Calculated properties

Crystal; Space group; System; Theory; Remark; Result
clean Mo(110); -; "band of the umbrella of CH3 bonded to C (mixed with the antisymmetric deformation of CH3 bonded to C; the lower in wavenumber of 2 such; 2 modes per cell) at the reacting site after the step ZnEt2 → ZnEt* + Et*, in-plane cell area of 1.1 nm²"; r2SCAN+rVV10; "such values missed their lab check in r2SCAN+rVV10; the product may have lower forms"; intensity-weighted mean harmonic frequency 1396 cm-1
niobium nitride; P-6m2; fluorine trapped by the niobium vacancy, F adjacent to 2 Nb and 4 N; r2SCAN; rough, from a coarse k-mesh; trace of the relaxation volume tensor 0.2 Å3
interstitial hydrogen in amorphous indium gallium oxide (In:Ga = 2:1); -; 180-atom model no. 3; HSE06 + transition-state theory with r2SCAN prefactors; "a learned potential made the glass; the activation energy is too high, to judge by measurements"; "Arrhenius activation energy of the defect diffusivity (q = +1, 100–400 °C) 1.27 eV; log10 of the diffusion prefactor in cm²/s (charge +1, 100 to 400 °C) -1.4"
baddeleyite (zirconia); -; point defect Cu(Zr), total magnetization (μB): 0 for q = -1, 1 for q = -2; DD-r2SCAN; the spin is unsure; "transition level ε(-/2-) measured from the VBM 1.67 eV; transition level ε(-/2-) measured down from the CBM 4.34 eV"